[r2SCAN] Li2Ni12P7 in P-6: magnetic moment = 0.00 μB per atom
[r2SCAN] Fe3Te4 in R-3: magnetic moment = 1.03 μB per atom
[r2SCAN] CuGaOS in P4/nmm: magnetic moment = 0.00 μB per atom
[PBEsol] B2 PdAl: magnetic moment = 0.00 μB per atom
[r2SCAN] MgZnGeS4 in I-4: magnetic moment = 0.00 μB per atom
[r2SCAN+rVV10] ThSiTe in I4/mmm: magnetic moment = 0.00 μB per atom
[r2SCAN0] Sr23Ca8CrO32 in P4/mmm (remark: the magnetic order is undecided): magnetic moment = 0.06 μB per atom
[r2SCAN+rVV10] Bi2Sn4Se7 in C2/m: magnetic moment = 0.00 μB per atom